{"formula": "MoTiIrAl6", "sg": "No. 3", "case": "P = 7.5 GPa", "xc": "DFT (PBEsol)", "density of states within about 0.2 eV of the Fermi level [states/eV per atom]": 0.557}
{"formula": "beta-AlCo", "xc": "DFT (PBEsol)", "density of states within about 0.2 eV of the Fermi level [states/eV per atom]": 0.420}
{"formula": "In4BSb5", "sg": "No. 8", "xc": "DFT (PBE)", "remark": "doubtful", "density of states within about 0.2 eV of the Fermi level [states/eV per atom]": 0.075}
{"formula": "FeCoPtNi", "sg": "No. 47", "xc": "DFT (PBE)", "density of states within about 0.2 eV of the Fermi level [states/eV per atom]": 0.697, "spin polarisation near the Fermi level [%]": -49.63, "largest spin moment on one atom [μB]": 2.906}